monoclinic ordered RbKAgAs0.25P0.75 (Cm)
functional: GAM
remark: doubtful: it includes the strain energy of another functional's geometry
energy of mixing ΔE_mix (reference states: RbKAgP and RbKAgAs, both in space group P21/m): 1.295 meV/atom

monoclinic ordered RbKAgAs0.75P0.25 (Cm)
functional: HSE06 hybrid DFT
energy of mixing ΔE_mix (reference states: RbKAgP and RbKAgAs, both in space group P21/m): 0.609 meV/atom